Computed values

Task: estimate the r2SCAN+rVV10 result for the reaction GeH3CH3(g) → GeH2CH3* + H* (dissociative adsorption) at the two atoms of one dimer (bare Ge and bare Ge) on Ge(001)-(2×1):H surface, apart from the reacting sites (lateral cell area of 2.56 nm²) (remark: this method missed its lab check on barriers).
Answer: activation barrier (from the adsorbed state) 0.60 eV, transition-state energy (relative to the separated reactants) 0.06 eV, reverse barrier 1.95 eV and overall barrier (largest rise from any state to a later one) 0.60 eV

Q: What does rev-vdW-DF2//r2SCAN+rVV10 give for the etch step (*O)3SiF + HF(g) + NH3(g) → (*O)2SiF2 + *OH + NH3(g) (HF breaking the Si-O back bond, with NH3 as the proton's relay) on α-cristobalite SiO2(101) with a surface fluorine density of 4.9 nm⁻² (1.63 nm² slab model) (remark: r2SCAN+rVV10 missed its lab check on barriers; a higher saddle may lie on the way; the saddle covers only a later part of the step)?
A: The activation barrier (from the adsorbed state) is 0.76 eV, the transition-state energy (relative to the separated reactants) is -0.29 eV and the overall barrier (largest rise from any state to a later one, desorption included) is 0.76 eV.